First-principles data

dissociation of adsorbed CH₂NC(CH₃)NC into adsorbed CHNC(CH₃)NC and H on Ru(101̄5) by optB88-vdW//rev-vdW-DF2 (remark: the same calculation in rev-vdW-DF2 missed its lab check) => intrinsic activation energy of the surface step, from the adsorbed reactant 0.70 eV